According to PBEsol on HSE06 geometries, Mn on Ga's site in zinc-blende GaAs in F-43m (charge -1, spin 5/2, about Td symmetry, nucleus: As with 3 Ga at 2.42 Å and 1 Mn at 2.51 Å, 2.51 Å from the atom with the most spin, mean of 4 alike) (remark: the isotropic part lacks core polarization; in a test radical the isotropic part was over 25% off the all-electron value) has a ⁷⁵As isotropic hfcc of 5.40 MHz and an axial component T of the As-75 hyperfine tensor (A∥ = a_iso + 2T) of 0.08 MHz.